Calculated properties

A surface O atom (bonded to Zr, and to Mo of the adsorbate; 0.8 Å above the adsorbate-free surface's top heavy atom) beside the adsorbed product of the step O-H* + MoO2Cl2 → O-MoO2Cl* + HCl on hydroxylated m-ZrO2(-111) at a bridging OH coverage of 4.5 nm⁻² (coverage 0.75 × 10¹⁴ cm⁻²) was studied in PBEsol ΔSCF on r2SCAN+rVV10 geometries (remark: its lab check passed, but had no case like this; the product may have lower forms), where its O 1s BE (vs. E_vac of the adsorbate-free surface, one-point calibration to experiment) equals 535.57 eV and its binding energy offset of the oxygen 1s photoemission peak from the substrate's own peak equals 0.74 eV.